1. orthorhombic MoRhP (Pnma, #62): r2SCAN density ρ 9.39 g/cm^3, formation energy ΔEcp relative to the most competing phases 16 meV per atom, cohesion energy 5.46 eV/atom, total DOS at the Fermi energy 0.34 per eV per atom